With revTPSS, we obtain for CrMo3 [Fm-3m] (at 5 GPa) a density of states within about 0.2 eV of the Fermi level of 0.568 states/eV per atom.

Calculations on LuNi4Ga2Al [R-3m] (-1% equibiaxial strain in (10-10)) with WC yield a density of states within about 0.2 eV of the Fermi level of 0.486 states/eV per atom.

With DFT (LDA), we obtain for WTaSe4 [Cmm2] a density of states within about 0.2 eV of the Fermi level of 0.503 states/eV per atom.

Calculations on RuNi5 [Cmmm] with DFT-PBEsol yield a density of states within about 0.2 eV of the Fermi level of 1.782 states/eV per atom.

With DFT (LDA), we obtain for Hf2FeIr2NiAl2 [P-4m2] a density of states within about 0.2 eV of the Fermi level of 0.529 states/eV per atom.

Calculations on Cu2InGa4 [C2/m] (+1.5% equibiaxial strain in (100)) with vdW-DF-cx yield a density of states within about 0.2 eV of the Fermi level of 0.326 states/eV per atom.

With DFT (LDA), we obtain for RuPd3Co2 [P3m1] a density of states within about 0.2 eV of the Fermi level of 1.372 states/eV per atom, a spin polarisation near the Fermi level of -29.31 % and a largest spin moment on one atom of 1.841 μB.

Calculations on B19 TiPd (-3.6% [100] uniaxial strain, lateral dimensions fixed) with DFT-HSE06 yield a density of states within about 0.2 eV of the Fermi level of 0.695 states/eV per atom, a mean Fermi velocity of 3.980 10⁵ m/s, an energy relative to the unstrained cell of 18.00 meV/atom and a uniaxial stress, positive in tension of -10.93 GPa.